Simulation summary

[PBE] CdZnO2 (space group R3m), +3% biaxial strain in the (10-10) plane: E_strain = 11.36 meV atom⁻¹, mean in-plane stress σ∥ (positive = tensile) = 4.191 GPa
[GFN1-xTB (tight binding)] gallium(III) arsenide, under uniaxial strain of +2% in the [111] direction, other dimensions fixed: E_strain = 3.074 meV atom⁻¹, uniaxial stress σ (positive in tension) = 2.012 GPa
[rigid-ion Morse (force field)] Sn₃SiO₈ (space group Cmmm, orthorhombic), +1% strain applied along the [001] axis: E_strain = 1.268 meV atom⁻¹, uniaxial stress σ (positive in tension) = 3.678 GPa
[PBE+D3(BJ)] NbWMo2S8 (space group Cm), +1.2% uniaxial strain along [010]: E_strain = 1.346 meV atom⁻¹, uniaxial stress σ (positive in tension) = 2.367 GPa
[PBE+D3(BJ)] Sn₃HfSe₈ (space group P3̄m1, trigonal), -3.6% isotropic strain within the (0001) plane: E_strain = 25.53 meV atom⁻¹, mean in-plane stress σ∥ (positive = tensile) = -4.734 GPa
[MACE-MPA-0 (machine-learned potential)] RbAu (space group Pm-3m), -4.5% biaxial strain in the (001) plane, other dimensions held: E_strain = 14.36 meV atom⁻¹, mean in-plane stress σ∥ (positive = tensile) = -1.566 GPa
[LDA] BiSbTe3 (space group R3m), -0.75% uniaxial strain along [11-20]: E_strain = 0.300 meV atom⁻¹, uniaxial stress σ (positive in tension) = -0.415 GPa
[PET-OMAD-S (machine-learned potential)] tetragonal BaTiO3 (space group P4mm), +0.5% biaxial strain in the (001) plane: E_strain = 0.546 meV atom⁻¹, mean in-plane stress σ∥ (positive = tensile) = 1.368 GPa
[PBE+D3(BJ)] Al₂GaInO₆ (space group R3, rhombohedral), -2.4% isotropic strain within the (0001) plane: E_strain = 17.98 meV atom⁻¹, mean in-plane stress σ∥ (positive = tensile) = -12.47 GPa
[rigid-ion Morse (force field)] Sn₂GeSiO₈ (space group Cmm2, orthorhombic), -1.5% strain applied along the [001] axis: E_strain = 3.286 meV atom⁻¹, uniaxial stress σ (positive in tension) = -6.856 GPa
[PBEsol] Nb₂AsP₃ (space group Cm, monoclinic), -1.5% strain applied along the [001] axis: E_strain = 2.910 meV atom⁻¹, uniaxial stress σ (positive in tension) = -3.716 GPa
[PET-OMat-S (machine-learned potential)] AuCuSn2 (space group P-6m2), -2% uniaxial strain along [1-100]: E_strain = 1.318 meV atom⁻¹, uniaxial stress σ (positive in tension) = -0.973 GPa
[MACE-MPA-0 (machine-learned potential)] Sc₂YLaO₆ (space group P3̄m1, trigonal), (101̄0) in-plane biaxial strain of +3%, no out-of-plane cell relaxation: E_strain = 23.81 meV atom⁻¹, mean in-plane stress σ∥ (positive = tensile) = 8.191 GPa
[MACE-MPA-0 (machine-learned potential)] InScN₂ (space group R3̄m, rhombohedral), +1% isotropic strain within the (101̄0) plane: E_strain = 2.243 meV atom⁻¹, mean in-plane stress σ∥ (positive = tensile) = 2.883 GPa
[PET-MAD-S 1.6+D3(BJ) (machine-learned potential)] Ga4TeSe3 (space group P3m1), -3% biaxial strain in the (0001) plane, other dimensions held: E_strain = 17.92 meV atom⁻¹, mean in-plane stress σ∥ (positive = tensile) = -3.969 GPa
[PET-OMAD-S (machine-learned potential)] SnHf₃O₈ (space group Pmm2, orthorhombic), -2% strain applied along the [100] axis: E_strain = 2.991 meV atom⁻¹, uniaxial stress σ (positive in tension) = -4.440 GPa
[PET-MAD-S 1.6 (machine-learned potential)] strontium hafnium oxide (space group Imma, orthorhombic), +1.5% isotropic strain within the (001) plane: E_strain = 5.598 meV atom⁻¹, mean in-plane stress σ∥ (positive = tensile) = 4.301 GPa
[PBEsol] Si2CGe (space group I-42d), +0.75% biaxial strain in the (100) plane: E_strain = 1.136 meV atom⁻¹, mean in-plane stress σ∥ (positive = tensile) = 1.812 GPa
[PBEsol] cotunnite (lead dichloride), +0.8% strain applied along the [100] axis: E_strain = 0.156 meV atom⁻¹, uniaxial stress σ (positive in tension) = 0.243 GPa
[GFN1-xTB (tight binding)] SnGe (space group R3̄m, rhombohedral), +1.5% strain applied along the [112̄0] axis: E_strain = 1.145 meV atom⁻¹, uniaxial stress σ (positive in tension) = 0.868 GPa
[rVV10] SnGe3S2Se2 (space group Pm), +2.4% biaxial strain in the (001) plane, other dimensions held: E_strain = 7.482 meV atom⁻¹, mean in-plane stress σ∥ (positive = tensile) = 1.878 GPa
[LDA] SnGeO₄ (space group P3̄m1, trigonal), +1% isotropic strain within the (0001) plane: E_strain = 3.086 meV atom⁻¹, mean in-plane stress σ∥ (positive = tensile) = 4.030 GPa
[CHGNet 0.3.0 (machine-learned potential)] caesium cadmium bromide (space group P6₃/mmc, hexagonal), strained +3.6% in shear between [112̄0] and [11̄00]: E_strain = 0.526 meV atom⁻¹, σ_shear = 0.136 GPa
[SevenNet-l3i5 (machine-learned potential)] Cd₆Te₅Se (space group P31m, trigonal), +2.4% isotropic strain within the (0001) plane: E_strain = 7.646 meV atom⁻¹, mean in-plane stress σ∥ (positive = tensile) = 1.405 GPa
[optB88-vdW] strontium aluminum niobate (space group P4/mmm, tetragonal), +0.8% isotropic strain within the (001) plane: E_strain = 1.851 meV atom⁻¹, mean in-plane stress σ∥ (positive = tensile) = 2.965 GPa
[PET-OMat-S (machine-learned potential)] aluminium arsenide, -1% isotropic strain within the (001) plane: E_strain = 1.688 meV atom⁻¹, mean in-plane stress σ∥ (positive = tensile) = -1.128 GPa
[PBE] GeSiO4 (space group Cmmm), +1% uniaxial strain along [100]: E_strain = 1.030 meV atom⁻¹, uniaxial stress σ (positive in tension) = 4.195 GPa
[r²SCAN+rVV10] zincblende gallium(III) nitride (space group F4̄3m, cubic), +2.4% strain applied along the [001] axis: E_strain = 3.252 meV atom⁻¹, uniaxial stress σ (positive in tension) = 4.372 GPa
[CHGNet 0.3.0 (machine-learned potential)] Si₂GeO₆ (space group C222, orthorhombic), -3% isotropic strain within the (100) plane: E_strain = 12.42 meV atom⁻¹, mean in-plane stress σ∥ (positive = tensile) = -4.405 GPa
[PET-MAD-S 1.6 (machine-learned potential)] Ti₂ZrN₃ (space group Immm, orthorhombic), under uniaxial strain of -3% in the [010] direction, other dimensions fixed: E_strain = 17.57 meV atom⁻¹, uniaxial stress σ (positive in tension) = -18.70 GPa
[PET-MAD-S 1.6 (machine-learned potential)] SnHgN₂ (space group R3m, rhombohedral), -2.4% strain applied along the [112̄0] axis: E_strain = 2.446 meV atom⁻¹, uniaxial stress σ (positive in tension) = -2.110 GPa
[r²SCAN+SOC] gallium monosulfide, ultrathin sheet, biaxial in-plane strain ε = +3.6%: E_strain = 23.83 meV atom⁻¹, mean in-plane stress (σxx + σyy)/2 (negative in compression) = 3.485 N/m